DFT results

Compound & Symmetry & Theory & Static dielectric constant \\
\hline
BaMg2S3 & Immm & r2SCAN+rVV10 & 13.6 \\
tetragonal ordered Mg0.25Zn0.75Se & I-42m, no. 121 & HSEsol & 8.4 \\
monoclinic Ba4Ga2O7 (barium gallium oxide) & P21/c, no. 14 & HSE06 & 19.4 \\
monoclinic Ba2YF7 (barium yttrium fluoride) & C2/c, no. 15 & r2SCAN0 & 11.7 \\
triclinic Ti2V2O7 (titanium vanadium oxide) & P-1, no. 2 & r2SCAN, with HSE06's ε∞ & 28.5 \\
monoclinic Mg2Nb2VO8 (magnesium niobium vanadium oxide) & C2/c, no. 15 & r2SCAN+U, with HSE06's ε∞ & 14.6 \\
Li4Ta3NbO12 & R3 & HSE06 & 37.1 \\
monoclinic Ba3Ge2P4 & P21/c, no. 14 & r2SCAN+rVV10 & 18.8 \\